Simulation summary

Task: estimate the DFT-LDA result for La5FeAg2 [Pbam].
Answer: density of states N(E) averaged over approximately EF ± 0.4 eV 1.167 states/eV per atom

Task: estimate the HSE03 result for LiCu4Zn4 [I4/mmm].
Answer: density of states N(E) averaged over approximately EF ± 0.4 eV 0.235 states/eV per atom

Task: estimate the HSE result for Zr4InN3 [P63/mmc].
Answer: density of states N(E) averaged over approximately EF ± 0.4 eV 0.221 states/eV per atom

Task: estimate the HISS result for Co substituting for Rh in Rh [Fm-3m] (1 in 27).
Answer: density of states N(E) averaged over approximately EF ± 0.4 eV 0.527 states/eV per atom, electron spin polarization in an energy window around EF 16.26 %, total spin moment ms of the cell 6.371 μB and highest spin moment of any atom 2.471 μB

Q: What does HSE give for MnAu5In [P4/mmm]?
A: The density of states N(E) averaged over approximately EF ± 0.4 eV is 0.305 states/eV per atom, the electron spin polarization in an energy window around EF is -6.99 % and the highest spin moment of any atom is 4.609 μB.

Task: estimate the HSEsol result for V substituting for Al (6-fold site) in δ-Pd2Al3 [P-3m1] (1 in 18).
Answer: density of states N(E) averaged over approximately EF ± 0.4 eV 0.225 states/eV per atom, electron spin polarization in an energy window around EF 5.59 % and highest spin moment of any atom 2.233 μB

Q: What does WC give for PdPt2Al [P4/mmm]?
A: The density of states N(E) averaged over approximately EF ± 0.4 eV is 0.692 states/eV per atom.

Q: What does r²SCAN give for the point defect Ti_Mo (8-fold site) in Nb3WMo2Co7 [R3m] (1-in-8 replacement) (remark: doubtful: the average over energy may be far from the value at the Fermi level itself, and can even change the other way)?
A: The density of states N(E) averaged over approximately EF ± 0.4 eV is 1.178 states/eV per atom.

Q: What does r²SCAN give for the point defect F_N (site 1 of 4) in ZrTi6N7 [R-3m] (x_F = 4.76%)?
A: The density of states N(E) averaged over approximately EF ± 0.4 eV is 0.394 states/eV per atom.

Q: What does r²SCAN give for the point defect N_B in Sc2Rh5ZnB2 [P4/mbm] (1-in-8 replacement)?
A: The density of states N(E) averaged over approximately EF ± 0.4 eV is 0.341 states/eV per atom.

Q: What does r²SCAN+D3(BJ)-ATM give for Mo substituting for Ta in TaZnAl2 [P4/mmm] (1 in 8)?
A: The density of states N(E) averaged over approximately EF ± 0.4 eV is 0.409 states/eV per atom.

Q: What does BLYP give for Pd3AuSn2Sb6 [R-3]?
A: The density of states N(E) averaged over approximately EF ± 0.4 eV is 0.450 states/eV per atom.